Simulation summary

compound & theory & lattice mismatch strain with Si(111) at the best simple match [%] \\
\hline
monoclinic AlNbO$_4$ & DFT-r2SCAN & 2.2 \\
alumotantite (AlTaO$_4$) & DFT-r2SCAN & 13.9 \\